Calculated properties

1. hexagonal GeO2, interstitial Zr diffusion, path: the lowest for long-range travel along one line, charge +4: DFT-r2SCAN (remark: a rival form or path lies close; not checked against measurements) pressure derivative of the migration barrier, dE_m/dP 4.2 Å^3, strain derivative of the migration barrier for biaxial strain in the (001) plane (tensile positive) -53 meV/%, (∂Em/∂ε)_min over orientations, uniaxial stress along [100], tension positive -56 meV/%, upper limit over orientations of the slope of hopping barrier versus tensile strain, uniaxial loading along [100] 21 meV/%